When Ba3Lu2Se6 (space group I4/mmm, No. 139) is calculated with HSE06 (remark: doubtful: it includes the strain energy of another functional's geometry), the formation enthalpy is -2.13 eV per atom. We ran PET-OMAD-S+D3(BJ) (machine-learned potential) on CsYCdCl6 (space group P312, No. 149) and found that its formation enthalpy is -1.96 eV per atom. We ran PBEsol on Mg6TlGaN (space group F-43m, No. 216) and found that its formation enthalpy is -0.26 eV per atom. We ran HSE06 on LaNi2PC (space group Cmcm, No. 63) and found that its formation enthalpy is -0.38 eV per atom. When Si3Ge2Sn (space group I-4m2, No. 119) is calculated with rSCAN (remark: doubtful: it includes the strain energy of another functional's geometry), the formation enthalpy is 0.08 eV per atom. We ran HSE06 on SrCo3Ga2 (space group P6/mmm, No. 191) (remark: doubtful) and found that its formation enthalpy is -0.24 eV per atom. When ordered Ta0.5Nb0.5WC (space group P3m1, No. 156) is calculated with r2SCAN, the formation enthalpy is -0.38 eV per atom. When RbTlHfF6 (space group P312, No. 149) is calculated with PBEsol, the formation enthalpy is -3.14 eV per atom. When Y2Sc2GaN5 (space group Immm, No. 71) is calculated with PET-OMAD-S (machine-learned potential), the formation enthalpy is -1.50 eV per atom. We ran PBEsol on RuAg3 (space group P-6m2, No. 187) and found that its formation enthalpy is 0.32 eV per atom. When Ta3B2 (space group P4/mbm, No. 127) is calculated with PET-OMAD-S (machine-learned potential), the formation enthalpy is -0.72 eV per atom. We ran HSE06 on Ca4GeAs (space group P4/mmm, No. 123) (remark: doubtful: it includes the strain energy of another functional's geometry) and found that its formation enthalpy is -0.83 eV per atom. We ran PBEsol on BeMg3Se2Te2 (space group Pmm2, No. 25) and found that its formation enthalpy is -0.84 eV per atom. When BaAs3 (space group P2_1/c, No. 14) is calculated with PET-MAD-S 1.6 (machine-learned potential), the formation enthalpy is -0.74 eV per atom. When TaTiRu3Co3 (space group P4mm, No. 99) is calculated with rSCAN, the formation enthalpy is -0.12 eV per atom. When Cd2PdPtH8 (space group C2/m, No. 12) is calculated with PBEsol, the formation enthalpy is 0.04 eV per atom. We ran r²SCAN+rVV10 on La4RuIrAg2 (space group Pm, No. 6) (remark: doubtful: it includes the strain energy of another functional's geometry) and found that its formation enthalpy is -0.45 eV per atom. We ran r2SCAN on Nb4Co4Ga2BiSb (space group I-4, No. 82) and found that its formation enthalpy is -0.29 eV per atom. When YTlTeS (space group C2/m) is calculated with r2SCAN (remark: doubtful: it includes the strain energy of another functional's geometry), the formation enthalpy is -1.49 eV per atom. When TiMoNi (space group I4mm, No. 107) is calculated with r2SCAN, the formation enthalpy is -0.10 eV per atom. We ran rVV10 on RbH2I (space group Pmmn) and found that its formation enthalpy is -0.88 eV per atom. We ran r2SCAN on RhIrNi2Al4 (space group Pmm2, No. 25) and found that its formation enthalpy is -0.87 eV per atom. When PdCo8 (space group I4/mmm, No. 139) is calculated with r²SCAN+rVV10, the formation enthalpy is 0.01 eV per atom. We ran AM05 on ordered Sn0.125Ge0.875 (space group P3m1, No. 156) (remark: doubtful: it includes the strain energy of another functional's geometry) and found that its formation enthalpy is 0.04 eV per atom.